Calculated properties

P21/c Pd7Se2(100) on P63/mmc Li3P(0001); r2SCAN+rVV10 (remark: this method failed a lab check: work of separation); ideal work of separation 1.57 J m-2
FeP₂(010) (Pnnm)/AlAsO₄(011̄2) (P3₁21) junction; r2SCAN+rVV10; shortest film–substrate distance 1.54 angstrom